crystal, space group, experimental value, theory, unit-cell parameter a [angstrom], cell length c [angstrom]
beta-NaBH4, P42/nmc, "a = 4.332 Å (low-temperature tetragonal, below 190 K, X-ray diffraction)", vdW-DF3-opt2, 4.276, 5.785